compound & method & remark & forward reaction barrier relative to the local minimum directly before the TS [eV] & reverse activation energy relative to the adjacent product-side local minimum [eV] \\
\hline
reaction cyclo[C(CH3)N(CH3)SiN(CH3)]* → SiN(C(CH3)(NCH3))(CH3)* on NiSi(010) & non-spin-polarized r2SCAN+rVV10//rev-vdW-DF2 & the same calculation in rev-vdW-DF2 missed its lab check; these minima needn't be the lowest & 0.202 & 0.072 \\